Simulation summary

Ta2C (P-3m1), Bi on C's site
functional: optB86b-vdW on r2SCAN geometries
remark: not checked against measurements
heat of solution of bismuth (references: bulk Bi, diamond-phase carbon): 10.76 eV

interstitial Rh in amorphous Ta₂O₅, q = 0, average of the lowest-energy sites of the cells
functional: DD-PBE0 on r2SCAN geometries
remark: not checked against measurements; a learned potential made the glass
solution energy relative to a free Rh atom: -2.29 eV